DFT results

Task: estimate the r²SCAN result for AuPtMg4 in R-3m, #166.
Answer: occupation n_5d per Pt atom 9.6, normalized first moment of the occupied Pt 5d projected density of states about E_F -3.34 eV, occupation n_5d per Au atom 9.9 and normalized first moment of the occupied Au 5d projected density of states about E_F -5.28 eV

Task: estimate the r²SCAN result for CoEuOS in P63mc, #186.
Answer: occupation n_2p per O atom 4.9, normalized first moment of the occupied O 2p projected density of states about E_F -4.72 eV, occupation n_3p per S atom 4.8 and normalized first moment of the occupied S 3p projected density of states about E_F -4.53 eV

Task: estimate the r²SCAN result for L10 InMg.
Answer: occupation n_5s per In atom 1.4, normalized first moment of the occupied In 5s projected density of states about E_F -5.44 eV, occupation n_5p per In atom 2.8 and normalized first moment of the occupied In 5p projected density of states about E_F -3.00 eV

Q: What does r²SCAN+rVV10 give for AuAgCs4As2 in C2/m, #12?
A: The occupation n_5p per Cs atom is 6.0, the occupied Cs 5p band centre relative to the VBM is -9.86 eV, the occupation n_4d per Ag atom is 9.8, the occupied Ag 4d band centre relative to the VBM is -4.23 eV, the occupation n_5d per Au atom is 9.7 and the occupied Au 5d band centre relative to the VBM is -3.79 eV.

Task: estimate the r²SCAN result for SnPd6Ba2P in R-3m, #166.
Answer: occupation n_5p per Ba atom 6.0, normalized first moment of the occupied Ba 5p projected density of states about E_F -13.83 eV, occupation n_4d per Pd atom 9.4, normalized first moment of the occupied Pd 4d projected density of states about E_F -2.96 eV, occupation n_5s per Sn atom 1.4 and normalized first moment of the occupied Sn 5s projected density of states about E_F -8.31 eV

Task: estimate the r²SCAN+U+rVV10 result for monoclinic FeC2O4·2H2O.
Answer: occupation n_3d per Fe atom 6.2, occupied Fe 3d band centre relative to the VBM -3.08 eV, occupation n_1s per H atom 0.4, occupied H 1s band centre relative to the VBM -8.64 eV, occupation n_2p per C atom 1.5 and occupied C 2p band centre relative to the VBM -7.05 eV

Q: What does r²SCAN give for Ca4SiP4 in P42/nmc?
A: The occupation n_3p per Si atom is 2.6, the occupation n_3p per P atom is 4.6 and the occupied P 3p band centre relative to the VBM is -1.72 eV.

Q: What does r²SCAN give for ScCuRbS3 in Cmcm, #63?
A: The occupation n_4p per Rb atom is 6.0, the normalized first moment of the occupied Rb 4p projected density of states about E_F is -10.50 eV, the occupation n_3d per Cu atom is 9.5, the normalized first moment of the occupied Cu 3d projected density of states about E_F is -2.56 eV, the occupation n_3d per Sc atom is 1.7 and the occupation n_3p per S atom is 4.9.

Q: What does r²SCAN give for Ba7HfB6O18 in R-3, #148?
A: The occupation n_2p per O atom is 5.1 and the occupied O 2p band centre relative to the VBM is -2.35 eV.

Task: estimate the r²SCAN result for Pd6AgBi2 in C2/m.
Answer: occupation n_4d per Pd atom 9.4, normalized first moment of the occupied Pd 4d projected density of states about E_F -2.59 eV, occupation n_4d per Ag atom 9.8, normalized first moment of the occupied Ag 4d projected density of states about E_F -4.71 eV, occupation n_6s per Bi atom 1.7 and normalized first moment of the occupied Bi 6s projected density of states about E_F -11.23 eV

Q: What does r²SCAN+rVV10 give for Ba2ZnSnSe5 in Cmc21?
A: The occupation n_5p per Sn atom is 2.0, the occupation n_4p per Se atom is 5.0 and the occupied Se 4p band centre relative to the VBM is -1.83 eV.

Task: estimate the r²SCAN result for Pt4Sr3As4 in Immm, #71.
Answer: occupation n_5d per Pt atom 9.1, normalized first moment of the occupied Pt 5d projected density of states about E_F -3.44 eV, occupation n_4s per As atom 1.7, normalized first moment of the occupied As 4s projected density of states about E_F -11.42 eV, occupation n_4p per As atom 3.9 and normalized first moment of the occupied As 4p projected density of states about E_F -3.74 eV

Q: What does r²SCAN give for Ga6CuY in P4/mmm, #123?
A: The occupation n_4p per Ga atom is 2.2 and the normalized first moment of the occupied Ga 4p projected density of states about E_F is -4.21 eV.

Task: estimate the r²SCAN+rVV10 result for AuRbSeS2 in C2/c, #15.
Answer: occupation n_4p per Rb atom 6.0, occupied Rb 4p band centre relative to the VBM -10.54 eV, occupation n_5d per Au atom 9.6, occupied Au 5d band centre relative to the VBM -3.15 eV, occupation n_4p per Se atom 4.1 and occupied Se 4p band centre relative to the VBM -3.08 eV

Q: What does r²SCAN give for InAuPtLa in F-43m, #216?
A: The occupation n_5d per Au atom is 9.6, the normalized first moment of the occupied Au 5d projected density of states about E_F is -4.77 eV, the occupation n_5s per In atom is 1.3, the normalized first moment of the occupied In 5s projected density of states about E_F is -5.51 eV, the occupation n_5p per In atom is 2.0 and the normalized first moment of the occupied In 5p projected density of states about E_F is -3.10 eV.

Task: estimate the r²SCAN result for Al2Cu4La in I4/mmm, #139.
Answer: occupation n_3p per Al atom 2.6 and normalized first moment of the occupied Al 3p projected density of states about E_F -3.49 eV